First-principles data

LAK on r²SCAN geometries run on amorphous InGaZnO4 (cooled at 270 K/ps), O atom (bonded to 2 In and 1 Ga at 1.82 to 2.21 Å), defect-free, quenched sample 7 (remark: such values missed their lab check; a learned potential made the glass) finished: quadrupole coupling C_Q of ¹⁷O = 3.56 MHz